Pb$_3$(SeO$_3$)$_2$I$_2$ in C2/c by DFT (r2SCAN) -> magnetic moment per atom 0.00 μB per atom